formula; space group; functional; density [g/cm³]; energy above competing phases [meV/atom]; cohesive energy [eV/atom]
RbTlBiF6; P21/c; r²SCAN; 6.37; 26; 3.66